Computed values

crystal & symmetry & case & theory & remark & bulk modulus [GPa] \\
\hline
KMgBiI$_6$ & P312, no. 149 & - & r²SCAN & - & 12 \\
Y6NbSe12 & R-3 & - & MACE-MPA-0 (machine-learned potential) & - & 43 \\
HfAlN & P4/nmm & - & BEEF-vdW & - & 134 \\
Sr$_2$AgBi & Fm$\bar{3}$m, no. 225 & - & PET-OMAD-S (machine-learned potential) & - & 34 \\
Cu6S5Se & C222 & - & PET-OMat-S (machine-learned potential) & - & 84 \\
PdCo$_2$Sn$_4$ & R$\bar{3}$m, no. 166 & - & PET-OMat-S (machine-learned potential) & - & 102 \\
VIr$_3$ & I4/mmm, no. 139 & - & PET-OMat-S (machine-learned potential) & - & 318 \\
BaPt & P6$_3$/mmc, no. 194 & - & r²SCAN & - & 54 \\
FePt3 & R-3m & on the lattice of MoPt3 & PBEsol & - & 197 \\
Y4AuAsSe2 & P2/m & - & SevenNet-l3i5 (machine-learned potential) & - & 62 \\
CrZn & P4/nmm, no. 129 & using the CrAl cell parameters & MACE-MPA-0 (machine-learned potential) & - & 75 \\
WAl$_4$ & I4/m, no. 87 & - & MACE-MPA-0 (machine-learned potential) & doubtful: the cell is unstable against strain in DFT & 165 \\